1. gas-phase ion-pair formation e⁻ + GaCl(OEt) → GaCl⁻ + OEt⁺ (rearranged) + e⁻: CCSD(T)//ωB97X-D3(BJ) (remark: not checked against measurements) E$_{th}$ (thermochemical, 0 K) 7.64 eV
2. bixbyite indium oxide (space group Ia-3, cubic), In vacancy neighboring N on the O site, charge +2, C1 symmetry, atom: the defect's N, with 2 O as neighbours: r2SCAN meta-GGA (remark: the defect has a further local mode, which wasn't calculated) O–N–O bond angle 115 degrees
3. gaseous TiHF3, name: trifluorohydridotitanium: binary-encounter-Bethe (BEB) theory on Hartree-Fock orbitals with an ωB97M-V threshold (remark: not checked against measurements; Hartree-Fock's electronic state may differ from DFT's) k$_{ion}$ (Maxwellian electrons, k$_{BT}$ = 2 eV) 2.5e-17 m³/s, k$_{ion}$ (Maxwellian electrons, k$_{BT}$ = 3 eV) 3.2e-16 m³/s, k$_{ion}$ (Maxwellian electrons, k$_{BT}$ = 5 eV) 3.3e-15 m³/s, k$_{ion}$ (Maxwellian electrons, k$_{BT}$ = 10 eV) 2.5e-14 m³/s
4. SiOCH model surface of methylated a-SiO$_{2}$ (2.8 Si-CH$_{3}$/nm², 1.4 OH/nm²), reaction [C10H22Si]H* + RuO4 → [C10H22Si]ORuO2(OH)* at a full inhibitor layer of (dimethylamino)dimethyl(octyl)silane (bound by SiMe2(nOct)(NMe2) + H* → SiC10H23* + C2H7N; 0.7 per nm²), 1.45 nm² cell: r2SCAN+rVV10 (remark: not checked against measurements; one patch of a glass that a learned potential made; the slab may have a lower form) transition-state level, with the zero of energy at the separated reactants 0.54 eV, ΔE‡ (from the adsorbed state) 0.98 eV, E(adsorbed products) − E(separated reactants) -0.92 eV
5. crystalline ZrF$_{4}$ (space group C2/c), etch reaction ZrF4(s) + 2 HI(g) → ZrF2I2(g) + 2 HF(g): ωB97M-V//r2SCAN+rVV10 (remark: only r2SCAN+rVV10 has a lab check's verdict) net reaction energy per atom removed 3.33 eV
6. amorphous InGaZnO4 of low density (5.24 g/cm³), O atom (bonded to 1 In, 1 Ga and 1 Zn; 3.54 Å from the defect) at interstitial H (charge +1; as a hydroxyl; nearest metals Zn at 2.5 Å, Zn at 2.6 Å, Zn at 2.6 Å, In at 2.7 Å and In at 3.2 Å): r2SCAN meta-GGA (remark: not checked against measurements; a learned potential made the glass; includes a lasting rearrangement of the glass; without the cell's charged background, about 0.2 eV higher per unit of positive charge; with the core hole its sign may differ) O 1s binding energy shift in the initial-state approximation, relative to the O mean in the pristine film 0.06 eV, initial-state contribution to the O 1s binding energy shift, referenced to the same atom with no defect present 0.02 eV
7. IrHF + F⁻ channel of DEA to gaseous IrHF$_{2}$: PBE0-D3(BJ)//ωB97X-D3(BJ) (remark: not checked against measurements; a ground state's spin is unsure) E$_{th}$ (thermochemical, 0 K) 1.51 eV
8. gas-phase reaction LaCp2Me → LaCp2 + Me: ωB97M-V//PBE0-D3(BJ) (remark: not checked against measurements) bond dissociation enthalpy at 298 K 273.3 kJ/mol, Δ$_{r}$G (298 K, 1 bar) 237 kJ/mol, Δ$_{r}$G (500 K, 1 bar) 211 kJ/mol, Δ$_{r}$G (700 K, 1 bar) 186 kJ/mol
9. gaseous Mo(CO)4(NMe3), name: tetracarbonyl(trimethylamine)molybdenum: binary-encounter-Bethe (BEB) theory on Hartree-Fock orbitals with an ωB97M-V threshold (remark: not checked against measurements; Hartree-Fock's electronic state may differ from DFT's) total ionisation cross section σ$_{ion}$ for 8 eV electrons 0.337 Å², total ionisation cross section σ$_{ion}$ for 10 eV electrons 1.55 Å², total ionisation cross section σ$_{ion}$ for 12 eV electrons 2.67 Å², total ionisation cross section σ$_{ion}$ for 15 eV electrons 4.21 Å², total ionisation cross section σ$_{ion}$ for 20 eV electrons 8.44 Å², total ionisation cross section σ$_{ion}$ for 30 eV electrons 16.5 Å²
10. gas-phase reaction [IrCl(CO)2]2 → 2 IrCl(CO)2: a collision-limit estimate on ωB97M(2)//PBE0-D3(BJ) (remark: not checked against measurements) upper limit of log10 k∞ (k∞ in s⁻¹) at 200 °C -7.4, upper limit of log10 k∞ (k∞ in s⁻¹) at 300 °C -2.6, upper limit of log10 k∞ (k∞ in s⁻¹) at 400 °C 0.7
11. Na–Ni pair (neutral atoms, isolated), lowest electronic state found, classical scattering by the repulsive part of the potential, Na striking Ni at rest, by laboratory energy: scalar-relativistic r2SCAN (remark: not checked against measurements) nuclear stopping cross-section ε$_{n}$ at an incident energy of 139 eV 150 eV Å², nuclear stopping cross-section ε$_{n}$ at an incident energy of 418 eV 261 eV Å², nuclear stopping cross-section ε$_{n}$ at an incident energy of 1392 eV 410 eV Å², nuclear stopping cross-section ε$_{n}$ at an incident energy of 4175 eV 570 eV Å²
12. the gas-phase dissociation RhMe(CO)3 → Rh(CO)3 + CH3: r2SCAN-D4//ωB97X-D3(BJ) (remark: not checked against measurements) bond dissociation energy at 0 K 2.20 eV
13. wurtzite GaN (space group P63mc), As migration by the interstitial mechanism, path: the lowest for long-range travel within one plane, charge +3: HSE06 hybrid DFT (remark: not checked against measurements) diffusion barrier 1.18 eV
14. clean GaN (11-20) facet, reaction Zn (adatom) + Ga (top layer) → Zn (top layer) + Ga (adatom) (an adatom's exchange into the top layer), 1.14 nm² cell: r2SCAN+rVV10 (remark: not checked against measurements) Δ$_{r}$E 0.37 eV, reaction energy to the product at the most stable site found 0.30 eV
15. polar orthorhombic Hf$_{0.5}$Zr$_{0.5}$O$_{2}$ (space group Pca2_1) with 6.25% of the cations replaced by In and 6.25% by Ta, stress-free, one quasi-random Hf14Zr14In2Ta2O64 cell: HSE06 hybrid DFT (remark: not checked against measurements) a-axis length 5.259 Å, lattice parameter b 5.038 Å, lattice constant c 5.072 Å
16. gas-phase reaction Si(OEt)4 + NH3 → Si(NH2)(OEt)3 + EtOH: ωB97M-V//PBE0-D3(BJ) (remark: not checked against measurements; the barrier from the reactants' complex may be much higher) one-step activation enthalpy at 298 K relative to the separated reactants 117.6 kJ/mol, single-step Gibbs energy of the transition state relative to separated reactants at 298 K and 1 bar 165 kJ/mol, single-step Gibbs energy of the transition state relative to separated reactants at 500 K and 1 bar 198 kJ/mol, single-step Gibbs energy of the transition state relative to separated reactants at 700 K and 1 bar 229 kJ/mol
17. Pd5 cluster adsorbed on the bare theta-TaN(0001) surface with Ta termination, lowest form found, unreacted with the surface: RPBE (remark: the same calculation in r2SCAN+rVV10 missed its lab check; a larger cell may hold a lower, longer shape; this method wrongly makes the bulk metal magnetic) ΔE per atom relative to bulk metal -1.21 eV
18. monoclinic gallium oxide, interstitial H atom neighboring an O vacancy, on the O site with 3 Ga neighbours at a mean 1.91 Å, net spin 1 μB at charge +2 and 0 μB at charge +1, in a metastable form at charge +1: r2SCAN meta-GGA (remark: one charge is never the lowest (negative U); the pair isn't bound at some charges) mass-weighted lattice relaxation ΔQ between the +2 and +1 charge states 3.64 amu^½ Å, largest atomic displacement between the +2 and +1 charge states 0.31 Å
19. bare Mo(110), reaction [CH3S]* + MoO2Cl2 → Cl* + [CH3S]MoO2Cl at a full inhibitor layer of methanethiol (bound by MeSH → CH3S* + ½ H2; 7.8 per nm²), 1.54 nm² cell, gas at 10 Pa: transition-state theory on r2SCAN+rVV10 (remark: not checked against measurements; an unconfirmed saddle; the adsorbed precursor is ionized, so this holds only at about one per cell; with estimated vibrations) log10 of the net rate per site in s⁻¹ at 250 °C, for this reaction in the absence of competing ones -9.4, log10 of the net rate per site in s⁻¹ at 400 °C, for this reaction in the absence of competing ones -7.6, log10 of the net rate per site in s⁻¹ at 550 °C, for this reaction in the absence of competing ones -6.4
20. Ti at the coincidence boundary between Ru (0001) and hexagonal wurtzite AlN (000-1) terminated by N, one solute atom per 0.76 nm², matched at 4:3 surface cells, rotated by 30°, AlN strained by 0.5% and 0.5%: r2SCAN meta-GGA (remark: not checked against measurements; an idealized interface, with no sites tried inside the AlN) ΔE$_{seg}$ for the most stable segregation site, bulk Ru substitutional reference (negative = attractive) -1.77 eV
21. a single Si adatom on bare TiN(100): r2SCAN+rVV10 (remark: not checked against measurements; the program warned about an electronic state) atomic adsorption energy with respect to the isolated atom (negative means binding) -4.235 eV
22. aqueous oxidation of the Si-Si bond of SiH(OSiH3)(SiH3)-SiH3 (a cluster model of silicon's native oxide) by peracetic acid, 3 further explicit waters, etchant at 1 mol/L, multistep oxidation: ωB97M-V/C-PCM//B3LYP-D4 (remark: this method missed its lab check) largest free energy barrier at 25 °C measured from the reactants or any preceding minimum 103.4 kJ/mol, log10 of the reaction rate per bond in 1/s from the Eyring equation at 25 °C with 1 M etchant -5.3
23. GaAl7N8 (space group Cm), Ni on Ga's site, an ordered alloy: r2SCAN with HSE06 band edges (remark: a charge may not be stable; this method missed its lab check) highest stable defect charge state 2 e
24. 4H-silicon carbide (space group P6$_{3}$mc, hexagonal), C vacancy, on the quasi-cubic site of C, net spin 0 μB at charge +2 and 1 μB at charge +1: HISS (remark: the carrier changes its orbital on the way; such barriers missed their lab check, and real ones can be far lower) activation barrier for capture of an electron at charge +2, Marcus model 0.40 eV, classical hole trapping barrier from configuration-coordinate potential energy curves, defect charge +1 before capture 0.65 eV, activation barrier for capture of a hole at charge +1, Marcus model 0.76 eV
25. clean Ru(0001) surface, reaction C2H3O2* → C2H3O* + O* at a full inhibitor layer of acetic acid (bound by AcOH → C2H3O2* + ½ H2; 7.6 per nm²), 1.57 nm² cell: RPBE//r2SCAN+rVV10 (remark: r2SCAN+rVV10 missed its lab check on layers' densities and losses; other bonds change too) activation energy 3.20 eV
26. scission of surface-bound Ir(CH$_{2}$CHCH)(CO)$_{3}$ into surface-bound Ir(CO)$_{3}$ and CH$_{2}$CHCH on the Al/Ir termination of IrAl(110): rev-vdW-DF2 (remark: this method missed its lab check) E$_{TS}$ − E$_{IS}$, with the adsorbed reactant as initial state 0.34 eV
27. the gas-phase dissociative ionization e⁻ + HSCH2CH2SH → HSCHCH2SH⁺ (rearranged) + H + 2 e⁻, parent molecule: 1,2-ethanedithiol: r2SCAN-D4//ωB97X-D3(BJ) (remark: not checked against measurements) E$_{th}$ (thermochemical, 0 K) 10.65 eV
28. complex formation equilibrium HF + [TiO(H$_{2}$O)$_{5}$]²⁺ ⇌ [TiF(OH)(H$_{2}$O)$_{4}$]²⁺ + H$_{2}$O in aqueous medium: PBE0-D3(BJ)/SMD//B3LYP-D4 with no outer waters (remark: not checked against measurements, and ωB97M-V/SMD's mean absolute error on binding constants is 8.1 log units) log K$_{eq}$ at 25 °C 4.3
29. gas-phase ion-pair process e⁻ + SiH$_{2}$(NH$_{2}$) → SiH$_{2}$⁺ + NH$_{2}$⁻ + e⁻: PBE0-D3(BJ)//ωB97X-D3(BJ) (remark: not checked against measurements) E$_{th}$ (thermochemical, 0 K) 11.96 eV
30. otherwise clean GaAs(001)-β2(2×4), reaction Al(CH3)2* → AlCH3* + CH3(g) (desorption of a radical) at a surface As atom at the trench's edge, 2.55 nm² cell: r2SCAN+rVV10 (remark: not checked against measurements; includes a rearrangement of the surface; the surface rearranged as it relaxed) desorption energy 3.19 eV
31. bond-breaking step that turns adsorbed SiH$_{2}$Cl$_{2}$ into adsorbed SiH$_{2}$Cl plus chlorine adatom on Si/Ti-terminated Ti$_{5}$Si$_{3}$(0001): optB88-vdW//rev-vdW-DF2 (remark: the same calculation in rev-vdW-DF2 missed its lab check; the program warned about an electronic state; the barrier may be too low, as DFT didn't follow the whole path; it probably has a faster way to split) E$_{TS}$ − E$_{IS}$, with the adsorbed reactant as initial state 0.05 eV, TS energy vs. gas-phase reactant -2.55 eV
32. a free-standing (101) film of 6 cation layers cut from tetragonal (P42/nmc) ZrO2, indexed on a 3.6 × 3.6 × 5.2 Å cell, bare, doped with 1 Ti for Zr per 45 Å² cell, dopants in the middle layers: LDA on r2SCAN+rVV10 geometries (remark: not checked against measurements) solution energy relative to rutile TiO$_{2}$ and monoclinic ZrO$_{2}$ 0.280 eV per Ti, magnitude of the change in the vacuum-level step ΔE$_{vac}$ due to doping 0.02 eV